First-principles data

[DFT (PBEsol)] ordered Si₁.₅Sn₀.₅C [#156]: density of electronic states g(E) within roughly 0.2 eV on either side of the Fermi level = 0.098 states/eV per atom
[r2SCAN meta-GGA] VTaC2 [P4/mmm], (110) surface, 8.7 Å film: density of electronic states g(E) within roughly 0.2 eV on either side of the Fermi level = 0.552 states/eV per atom
[DFT-LDA] NbW [P21/m]: density of electronic states g(E) within roughly 0.2 eV on either side of the Fermi level = 0.649 states/eV per atom
[DFT (PBE)] Mo3CrN4 [P-6m2] (remark: doubtful): density of electronic states g(E) within roughly 0.2 eV on either side of the Fermi level = 0.541 states/eV per atom
[DFT (PBEsol)] B2 MgY [Pm-3m], (110) surface, 10.8 Å film: density of electronic states g(E) within roughly 0.2 eV on either side of the Fermi level = 1.345 states/eV per atom
[DFT (PBEsol)] In₄NPAs₂ [#160]: density of electronic states g(E) within roughly 0.2 eV on either side of the Fermi level = 0.092 states/eV per atom
[PBE+rVV10L] Ta [Pm-3n], (001) surface, 3.3 Å film: density of electronic states g(E) within roughly 0.2 eV on either side of the Fermi level = 1.878 states/eV per atom
[DFT-LDA] elemental bismuth-I, (0001) surface, 7.8 Å thin film: density of electronic states g(E) within roughly 0.2 eV on either side of the Fermi level = 0.146 states/eV per atom